Q: What does r²SCAN+U give for Ba2Ni(PO4)2 in P21/c?
A: The maximum spin moment within an atomic sphere is 1.73 μ_B and the energy of the lowest competing magnetic order relative to the lowest altermagnetic order is -1.1 meV per magnetic atom.

Q: What does r2SCAN meta-GGA give for VCoPt6 in P4/mmm?
A: The maximum spin moment within an atomic sphere is 2.35 μ_B.